r2SCAN+rVV10 predicts that wurtzite AlN alloyed with Mg and W at 6.25% and 2.08% of the cation sites, respectively (0 GPa, Al₄₄Mg₃WN₄₈ quasirandom supercell, single configuration, one polar domain) (remark: not checked against measurements) has an elastic constant C11 of 382 GPa, an elastic constant C12 of 138 GPa, an elastic constant C13 of 108 GPa, an elastic constant C33 of 336 GPa and an elastic constant C44 of 115 GPa.
LAK on r2SCAN geometries gives an O atom (neighbours In at 2.07 Å (which has 5 O), In at 2.09 Å (5 O), In at 2.24 Å (5 O); 3.09 Å from the defect) at an O vacancy holding two H (charge +1; as H2; the missing O was bonded to 2 In, 1 Ga and 1 Zn; nearest metals Zn at 2.3 Å, In at 2.3 Å, In at 2.5 Å, Ga at 2.5 Å and In at 3.3 Å) in amorphous In-Ga-Zn oxide (In:Ga:Zn = 1:2:1) (remark: a learned potential made the glass; this form is never the stable one in HSE06) a local s spin magnetization inside the PAW sphere of 0.002 electrons and a p contribution to the atom's net spin in its projector augmented-wave (PAW) sphere of 0.041 electrons.
HSE06 gives an O vacancy with added NH near the interface of amorphous SiO2 on amorphous InGaZnO4 (1.2 Å into the amorphous InGaZnO4 from interface 2) (remark: one site in one model; this method missed its lab check) a Fermi-contact term A_iso for N-14, atom of highest spin density, q = +1 of 31.4 MHz.
r2SCAN+rVV10//rev-vdW-DF2 gives N₂ adsorbed on the Al-terminated (110) surface of γ-TiAl (remark: the same calculation in rev-vdW-DF2 missed its lab check on binding energies; the slab's lower magnetic state isn't used) a harmonic Gibbs free energy of adsorption at 10 Pa and 200 °C of -0.03 eV, a harmonic Gibbs free energy of adsorption at 10 Pa and 300 °C of 0.22 eV and a harmonic Gibbs free energy of adsorption at 10 Pa and 400 °C of 0.47 eV.